Compound & Space group & Case & Functional & Cubic force at classical thermal amplitudes (% of harmonic) & 100 × τ_4ph⁻¹/τ_total⁻¹ for heat-carrying modes & Coherence contribution to lattice thermal conductivity in percent \\
\hline
β-VO(PO₄) & Pnma & temperature: 300 K & r2SCAN meta-GGA & 14 & 11 & 9 \\
rhombohedral Na₈UO₆ (sodium uranium oxide) & R3̄ & temperature: 600 K & r2SCAN+rVV10 & 27 & 10 & 14 \\
CsCl-type RhIn & - & temperature: 600 K & r2SCAN meta-GGA & 26 & 23 & 3 \\
α-Ni₂P₂O₇ & - & temperature: 600 K & r2SCAN+U & 18 & 17 & 27 \\